DFT results

r²SCAN+rVV10 gives Y₂Au₂Bi [P4/mbm] a volume of 24.1 Å³ per atom. PET-OMat-S (machine-learned potential) gives TiMn₂Sb (110) [Fm3̄m] (4.2 Å slab) a surface energy of 1.24 J/m². DFT (r2SCAN) gives Mg₂IrAl₃ (101̄0) [P6₃/mmc] (9.1 Å slab) a work function of 3.86 eV. DFT (PBEsol) gives a neutral C vacancy in Sc4CSe3 [Cmmm] (32-atom cell) a density of states within about 0.4 eV of the Fermi level of 0.406 states/eV per atom.